Within LAK on r2SCAN geometries, a Zn atom (with a share of the trapped electrons; neighbours O at 1.91, 1.98 and 2.00 Å; nearest metal Zn at 2.46 Å; 4.1 Å from the defect) at interstitial H (charge -1; as a hydroxyl; nearest metals Zn at 2.4 Å, Zn at 2.5 Å, Zn at 2.5 Å, Zn at 2.5 Å and Zn at 2.6 Å) in a-In-Zn-O (cation ratio In:Zn = 1:5) (remark: such values missed their lab check; a learned potential made the glass; it may ionize in a larger cell; metals trap two of the electrons, and in HSE06 such forms are almost never as stable as charge +1; the sign means little, as η is near 1) is found to have a quadrupole coupling C_Q of ⁶⁷Zn of -14.6 MHz and a field-gradient asymmetry η of 0.92.

Within RPBE, a regular near-interface Si–Si bond in SiO2/Si0.75Ge0.25(001) (Si0.75Ge0.25 pseudomorphic to Si) (1.6 Å into the Si0.75Ge0.25 from interface 1, total charge 0, reaction: among the atoms of Si-Si + H2O, a step that breaks Si-Si and O-H and forms Si-O, Si-H and Si-O) (remark: one path at one site in one model; a more direct path may be much lower; not checked against measurements) is found to have an energy of the transition state relative to the neutral site alone and H2O in the gas of 2.57 eV.

An O atom (bonded to 3 In and 1 Ga; 3.92 Å from the defect) at interstitial H (charge -1; as a hydroxyl; nearest metals In at 2.5 Å, Zn at 2.6 Å, In at 2.7 Å, In at 2.7 Å and In at 3.0 Å) in a-InGaZnO (In:Ga:Zn = 4:1:1) was studied in r²SCAN (remark: such values missed their lab check; a learned potential made the glass; it may ionize in a larger cell; metals trap two of the electrons, and in HSE06 such forms are almost never as stable as charge +1; the sign means little, as η is near 1), where its quadrupole coupling C_Q of ¹⁷O equals -1.28 MHz and its field-gradient asymmetry η equals 0.95.

Within HSE06 on r2SCAN geometries, the O atom (of those within 4 Å) whose 1s level changes most at an O vacancy holding two H (charge 0) in a-InGaZnO (In:Ga:Zn = 3:1:1) (remark: such values missed their lab check; a learned potential made the glass) is found to have a size of the quadrupole coupling C_Q of ¹⁷O (mean over 4 sites) of 4.40 MHz, a size of the quadrupole coupling C_Q of ¹⁷O (lowest of 4 sites) of 2.82 MHz, a size of the quadrupole coupling C_Q of ¹⁷O (highest of 4 sites) of 5.98 MHz and a scatter (1σ) of the size of the quadrupole coupling C_Q of ¹⁷O (over 4 sites) of 1.52 MHz.

Within r2SCAN+rVV10, a surface W atom (bonded to 10 W, and to F of the adsorbate; 0.2 Å above the adsorbate-free surface's top heavy atom; one of 2 alike) beside reacted SF6 (split into FS (on W) and 5 × F (on W)) on bare (110)-oriented tungsten surface (coverage 0.88 per nm²) (remark: other products may be lower) is found to have a shortest bond length W-W of 2.69 Å, a longest bond length W-W of 3.25 Å and a bond length W-F (to the adsorbate) of 1.88 Å.

Within RPBE on r2SCAN geometries, the C knock-on in CSi in F-43m (bonded to 4 Si, 184-atom cell at 0 K, kicked about 3° off [-1-1-1], 3° from pointing at a bonded neighbour, on a line that passes 0.1 Å from the Si atom 1.9 Å ahead, one trajectory after a recoil of 46.9 eV) (remark: not checked against measurements) is found to have a potential energy over the perfect crystal's (at the trajectory's highest frame) of 36.75 eV.

a 3-layer stack of WSi2N4 in AbBcBbA BcCaCcB CbBaBbC stacking (sites lettered from the bottom, anions in capitals) was studied in DFT-LDA (remark: not checked against measurements; the LDA lacks long-range dispersion), where its interlayer binding energy (per interface) equals 11.23 meV/Å².

Within rev-vdW-DF2//r2SCAN+rVV10, the reaction SiH2CH3* → SiH2* + CH3* (decomposition of an adsorbed fragment; the group's CH3 moves to a surface Ge atom that is two bonds from its site, and its Si atom bonds to a surface Ge atom that is two bonds from its site) at the two atoms of one dimer (Ge-SiH2CH3 and Ge-H) on otherwise clean Si(001)-(2×1) with a Ge top layer (2.36 nm² cell) (remark: not checked against measurements; a state with two lone dangling bonds may have a lower, spin-polarized form) is found to have a reaction energy of 0.47 eV.

TaOCl2 → TaCl2 + O (gas phase) was studied in B2GP-PLYP-D3(BJ)//ωB97X-D3(BJ) (remark: not checked against measurements; a ground state's spin is unsure), where its bond dissociation energy at 0 K equals 8.27 eV.

Within r²SCAN, an In atom (bonded to 5 O at 2.04 to 2.24 Å) in a-In-Ga-O (cation ratio In:Ga = 1:2) (defect-free, quenched sample 1) (remark: such values missed their lab check, which had only other elements; a learned potential made the glass) is found to have a quadrupole coupling C_Q of ¹¹⁵In of 379 MHz and a field-gradient asymmetry η of 0.74.

A C atom (bonded to 3 H and Si; C-Si 1.86 Å; one of 3 alike) of intact adsorbed SiMe4 on Ir(111), with a quarter layer of O in fcc hollows (2×2) (coverage 0.98 per nm²) was studied in PBEsol ΔSCF on r2SCAN+rVV10 geometries (remark: not checked against measurements; the hole is probably overscreened in this small cell), where its core-level C 1s binding-energy shift (relative to C bonded to 3 H and Si in gaseous SiMe4, after adding the adsorbate-free surface's work function) equals -0.51 eV.

e + TiF4(NH3) → NH3 + TiF4+ + 2e (dissociative ionization, gas phase) was studied in ωB97M-V//ωB97X-D3(BJ) (remark: not checked against measurements), where its thermochemical threshold energy at 0 K equals 15.13 eV.

the RuAl film grown by thermal ALD from successive RuF5, Al(CH3)2Cl and H2 exposures, in that order, on Al-terminated RuAl(100) (doses: 10 Pa for 2 s then 100 Pa for 10 s then 100 Pa for 10 s, with 5 s purges) was studied in a mean-field microkinetic model on r2SCAN+rVV10//rev-vdW-DF2 (worse than guessing on published processes) (remark: this model missed its lab check; saturation is unsure, as dense layers rebuild the surface; no growth of RuAl, with solid AlF3 favoured; that may be false, as this functional puts deposition too far uphill; the co-reactant alone keeps depositing its own metal), where its net Al growth per cycle (300 °C) equals 0.00 atoms/nm² and its net Ru growth per cycle (300 °C) equals 0.00 atoms/nm².

Within r2SCAN + T-matrix and Boltzmann transport, fluorine in an interstitial position in zinc blende AsIn in F-43m (charge -1, no free-carrier scattering, 1e20 defects/cm³) (remark: this method missed its lab check on dopants that give free carriers; the defect's scattering is probably a little low; the host's gap nearly or wholly closes in this functional) is found to have a lattice thermal conductivity at 300 K (with only the defect's force-constant change, as if it had no mass) of 16.9 W/(m K).

The reaction Hf(NMe2)3* → Hf(NMe2)2* + NMe2* (further dissociation; following Hf(NMe2)4 → Hf(NMe2)3* + NMe2*; the grafted Hf is bonded to one N of the surface) on clean TiN(100) (1.16 nm² cell) was studied in r2SCAN+rVV10 (remark: its electronic state is in doubt), where its zero-point correction to the activation barrier equals -0.05 eV.

the dissociation of BOF2⁻ into BOF and F⁻ in the gas phase was studied in ωB97M-V//ωB97X-D3(BJ) (remark: not checked against measurements), where its dissociation energy at 0 K equals 3.48 eV.